[r2SCAN meta-GGA] Y2In3Si [Pmm2]: 400–700 nm absorption cross section per volume of a sphere in water in the small-particle limit = 14 μm²/μm³, 700–1350 nm absorption cross section per volume of a sphere in water in the small-particle limit = 4.5 μm²/μm³
[r2SCAN meta-GGA] SrAu6Ge4 [I-42m]: 400–700 nm absorption cross section per volume of a sphere in water in the small-particle limit = 15 μm²/μm³, 700–1350 nm absorption cross section per volume of a sphere in water in the small-particle limit = 4.0 μm²/μm³
[r2SCAN meta-GGA] orthorhombic HfCoRhCu [Pmmm, #47]: 400–700 nm absorption cross section per volume of a sphere in water in the small-particle limit = 8.6 μm²/μm³, 700–1350 nm absorption cross section per volume of a sphere in water in the small-particle limit = 3.0 μm²/μm³
[r2SCAN meta-GGA] tetragonal TiNb2Rh [P4mm, #99]: 400–700 nm absorption cross section per volume of a sphere in water in the small-particle limit = 12 μm²/μm³, 700–1350 nm absorption cross section per volume of a sphere in water in the small-particle limit = 3.2 μm²/μm³
[r2SCAN meta-GGA] La2AgIn2 [C2/m]: 400–700 nm absorption cross section per volume of a sphere in water in the small-particle limit = 22 μm²/μm³, 700–1350 nm absorption cross section per volume of a sphere in water in the small-particle limit = 6.3 μm²/μm³
[r2SCAN meta-GGA] YSc2NiCu2Al3 [Amm2]: 400–700 nm absorption cross section per volume of a sphere in water in the small-particle limit = 17 μm²/μm³, 700–1350 nm absorption cross section per volume of a sphere in water in the small-particle limit = 7.0 μm²/μm³
[r2SCAN meta-GGA] monoclinic Sc4SnAsSe2 [P2/m, #10]: 400–700 nm absorption cross section per volume of a sphere in water in the small-particle limit = 16 μm²/μm³, 700–1350 nm absorption cross section per volume of a sphere in water in the small-particle limit = 7.4 μm²/μm³
[r2SCAN+rVV10] rhombohedral PtBi2Te [R-3m, #166]: 400–700 nm absorption cross section per volume of a sphere in water in the small-particle limit = 10 μm²/μm³, 700–1350 nm absorption cross section per volume of a sphere in water in the small-particle limit = 2.2 μm²/μm³
[r2SCAN meta-GGA] tetragonal Hf4NiRh [I422, #97]: 400–700 nm absorption cross section per volume of a sphere in water in the small-particle limit = 16 μm²/μm³, 700–1350 nm absorption cross section per volume of a sphere in water in the small-particle limit = 4.0 μm²/μm³
[r2SCAN meta-GGA] tetragonal Mg4IrAg3 [P4/mmm, #123]: 400–700 nm absorption cross section per volume of a sphere in water in the small-particle limit = 18 μm²/μm³, 700–1350 nm absorption cross section per volume of a sphere in water in the small-particle limit = 3.2 μm²/μm³
[r2SCAN meta-GGA] monoclinic La3Ir3Si [C2/m, #12]: 400–700 nm absorption cross section per volume of a sphere in water in the small-particle limit = 13 μm²/μm³, 700–1350 nm absorption cross section per volume of a sphere in water in the small-particle limit = 4.8 μm²/μm³
[r2SCAN meta-GGA] CrCo7 [P-6m2]: 400–700 nm absorption cross section per volume of a sphere in water in the small-particle limit = 8.9 μm²/μm³, 700–1350 nm absorption cross section per volume of a sphere in water in the small-particle limit = 2.8 μm²/μm³
[r2SCAN meta-GGA] orthorhombic Y3Zn3Ga2 [Cmcm, #63]: 400–700 nm absorption cross section per volume of a sphere in water in the small-particle limit = 19 μm²/μm³, 700–1350 nm absorption cross section per volume of a sphere in water in the small-particle limit = 5.3 μm²/μm³
[r2SCAN+rVV10] tetragonal NiIn2SnTe [P4/mmm, #123]: 400–700 nm absorption cross section per volume of a sphere in water in the small-particle limit = 9.3 μm²/μm³, 700–1350 nm absorption cross section per volume of a sphere in water in the small-particle limit = 3.0 μm²/μm³
[r2SCAN meta-GGA] triclinic Cu6AuAl2 [P-1, #2]: 400–700 nm absorption cross section per volume of a sphere in water in the small-particle limit = 24 μm²/μm³, 700–1350 nm absorption cross section per volume of a sphere in water in the small-particle limit = 1.4 μm²/μm³
[r2SCAN meta-GGA] tetragonal Sc4RuIr3 [I4/mmm, #139]: 400–700 nm absorption cross section per volume of a sphere in water in the small-particle limit = 20 μm²/μm³, 700–1350 nm absorption cross section per volume of a sphere in water in the small-particle limit = 4.3 μm²/μm³